Crystal & Symmetry & Case & Method & Calculated energy gap [eV] \\
\hline
GeSnC & Ima2 & under 9 GPa pressure & r²SCAN & 0.00 \\